Simulation summary

* bare Cu(111) versus amorphous SiO2 with 4.1 OH per nm², initial uptake of trimethylaluminium after the inhibitor acetic acid (100 Pa; a layer with a one-molecule gap in each cell wherever it stays), precursor at 10 Pa: transition-state theory on optB88-vdW//r²SCAN+rVV10 (no better than guessing on published processes) (remark: r2SCAN+rVV10 missed its lab check on sticking probabilities; first steps on ideal surfaces, not a film's selectivity; one patch of a glass that a learned potential made; the slab has a lower form; this approach missed its lab check on selectivity; uptake on Cu(111) is rough; uptake on SiO2 may be too low) log10 of the uptake selectivity for Cu(111) over SiO2 (ratio of rates) at 150 °C -1.0